First-principles data

| formula | symmetry | case | theory | specific surface energy [J m⁻²] |
|---|---|---|---|---|
| Zr4ZnO2(001) surface | Cmcm | - | r2SCAN | 1.6 |
| ScAsS(210) surface | Pnma | - | r²SCAN+rVV10 | 0.8 |
| U2Al | P6/mmm | (10-11) surface | r2SCAN | 1.4 |
| NaIrB(001) surface | Fmmm | - | r2SCAN | 0.5 |